DFT results

- TlGaSSe (P3m1): vdW-DF-cx computed ε(lowest unoccupied) − ε(highest occupied) 0.043 eV
- GaAl2As3 (P3m1), neutral As vacancy (next to 1 Al and 3 Ga), 24-atom cell: WC computed ε(lowest unoccupied) − ε(highest occupied) 0.000 eV
- GaIn$_{2}$N$_{3}$ (P3m1), oxygen substitutional on nitrogen (ON) (site 6 of 6), 1 out of 18: TPSS computed ε(lowest unoccupied) − ε(highest occupied) 0.000 eV
- In2GaAs3 (Cm), neutral Ga-on-As antisite (next to 2 Ga and 2 In), under -1% of biaxial strain in the (001) plane, 30-atom cell: PBEsol+D3 computed ε(lowest unoccupied) − ε(highest occupied) 0.000 eV
- ordered Ge$_{0.75}$Si$_{0.25}$ (P3m1), neutral vacancy on the germanium sublattice (VGe) (site 8 of 9), cell size N$_{atoms}$ = 48: HSE (remark: doubtful: the moment doesn't fit the electron count, so bands are partly filled on this k-mesh) computed ε(lowest unoccupied) − ε(highest occupied) 0.000 eV, total spin moment per cell 0.987 Bohr magnetons, maximum local spin moment 0.172 Bohr magnetons
- ordered Sn$_{0.25}$Ge$_{0.375}$Si$_{0.375}$ (Pm): GGA-PBE computed ε(lowest unoccupied) − ε(highest occupied) 0.000 eV
- O$_{3}$SrTi (R3m), vanadium substitutional on titanium, 25% V doping: B3LYP computed ε(lowest unoccupied) − ε(highest occupied) 0.000 eV
- AlAsGaSb (Pmm2): GGA-PBEsol computed ε(lowest unoccupied) − ε(highest occupied) 0.125 eV
- CdHgCa2S4 (P3m1), P substituting for S (next to 1 Ca and 3 Cd), 1 in 16: PBE0@PBE computed ε(lowest unoccupied) − ε(highest occupied) 1.842 eV, total spin moment per cell 1 Bohr magnetons, maximum local spin moment 0.272 Bohr magnetons
- Sb$_{2}$Te$_{3}$ (Pnma), neutral vacancy on the tellurium sublattice (VTe) (site 3 of 3), cell size N$_{atoms}$ = 40: PBE+D3(BJ) computed ε(lowest unoccupied) − ε(highest occupied) 0.109 eV
- HfSiO4 (Cmmm), P substituting for O (next to 1 Si), 25% P: HSE06+D3(BJ)-ATM computed ε(lowest unoccupied) − ε(highest occupied) 0.705 eV, total spin moment per cell 1 Bohr magnetons, maximum local spin moment 0.425 Bohr magnetons
- Pb$_{3}$S$_{2}$Se (P$\bar{3}$m1): GGA-PBEsol computed ε(lowest unoccupied) − ε(highest occupied) 0.169 eV
- NbVO5 (Cm), Hf substituting for Nb, 1 in 4: GGA-PBEsol computed ε(lowest unoccupied) − ε(highest occupied) 0.000 eV
- NiFeSb (R3m), neutral Sb vacancy, 24-atom cell: AM05+U (remark: doubtful: the moment doesn't fit the electron count, so bands are partly filled on this k-mesh) computed ε(lowest unoccupied) − ε(highest occupied) 0.000 eV
- ordered SnSe$_{0.5}$Te$_{0.5}$ (R$\bar{3}$m), neutral vacancy on the selenium sublattice (VSe), cell size N$_{atoms}$ = 28: r²SCAN computed ε(lowest unoccupied) − ε(highest occupied) 0.000 eV
- CdS$_{4}$Se$_{2}$Zn$_{5}$ (P3m1), phosphorus substitutional on selenium (PSe) (next to 1 Cd and 3 Zn), 1 out of 6: GGA-PBE computed ε(lowest unoccupied) − ε(highest occupied) 0.000 eV
- B20 CoSi (P2$_{1}$3), zinc substitutional on silicon (ZnSi), 1 out of 16: GGA-PBE (remark: doubtful: the moment doesn't fit the electron count, so bands are partly filled on this k-mesh) computed ε(lowest unoccupied) − ε(highest occupied) 0.000 eV
- AlIn3P4 (P-43m), neutral P interstitial, 32-atom cell: LDA computed ε(lowest unoccupied) − ε(highest occupied) 0.000 eV
- marcasite P$_{2}$Ru, neutral vacancy on the ruthenium sublattice (VRu), cell size N$_{atoms}$ = 24: PBEsol0 computed ε(lowest unoccupied) − ε(highest occupied) 0.000 eV
- MgZnO2 (P3m1), La substituting for Mg (site 2 of 2), 12.5% La: GGA-PBE computed ε(lowest unoccupied) − ε(highest occupied) 0.000 eV
- Al$_{2}$Ge$_{21}$Si$_{13}$Sn$_{6}$ (Cm), pair in the close arrangement: LDA computed ε(lowest unoccupied) − ε(highest occupied) 0.000 eV
- C$_{6}$PbSi$_{5}$ (P3m1): GGA-PBE computed ε(lowest unoccupied) − ε(highest occupied) 0.166 eV, computed largest E$_{g}$ near the Fermi energy 0.204 eV
- Ba$_{2}$CdGe$_{4}$SiSr (Cm), neutral strontium on the barium site (SrBa) (13-fold site), cell size N$_{atoms}$ = 27: GGA-PBE computed ε(lowest unoccupied) − ε(highest occupied) 0.000 eV
- H$_{2}$LiN (C2), carbon substitutional on nitrogen (CN), 1 out of 8: r²SCAN computed ε(lowest unoccupied) − ε(highest occupied) 2.356 eV
- O$_{10}$Ta$_{3}$V (Amm2), molybdenum substitutional on tantalum (Mo$_\text{Ta}$) (site 3 of 3), 1 out of 9: HSE computed ε(lowest unoccupied) − ε(highest occupied) 2.507 eV, total spin moment per cell 1 Bohr magnetons, maximum local spin moment 0.695 Bohr magnetons
- Cl$_{3}$CsNi (P6$_{3}$/mmc): HSE computed ε(lowest unoccupied) − ε(highest occupied) 4.115 eV, maximum local spin moment 1.649 Bohr magnetons; vs lab value: ordered moment = 1 μB (hexagonal, for Ni, 1.6 K)
- ordered PbTe$_{0.25}$Se$_{0.75}$ (Pm$\bar{3}$m): AM05 computed ε(lowest unoccupied) − ε(highest occupied) 0.165 eV
- 4H-Ge, substitutional gallium atom (GaGe) (site 2 of 2), 12.5% Ga doping: GFN1-xTB (tight binding) computed ε(lowest unoccupied) − ε(highest occupied) 0.000 eV
- In3GaTe2Se2 (P3m1), Cd substituting for In (next to 1 In and 3 Te), 1 in 12: PBE+D3(BJ) computed ε(lowest unoccupied) − ε(highest occupied) 0.000 eV
- Cs6AuCuO2 (P-6m2), neutral Cs vacancy (site 2 of 2), 30-atom cell: HSE computed ε(lowest unoccupied) − ε(highest occupied) 1.771 eV, total spin moment per cell 1 Bohr magnetons, maximum local spin moment 0.452 Bohr magnetons
- Ge$_{6}$Si$_{5}$Sn (P3m1), neutral vacancy on the germanium sublattice (VGe) (site 5 of 6), cell size N$_{atoms}$ = 48: r²SCAN (remark: doubtful: the moment doesn't fit the electron count, so bands are partly filled on this k-mesh) computed ε(lowest unoccupied) − ε(highest occupied) 0.000 eV
- Cu2ZnSnS4 (I-4), Cl substituting for S, 12.5% Cl: GGA-PBEsol computed ε(lowest unoccupied) − ε(highest occupied) 0.000 eV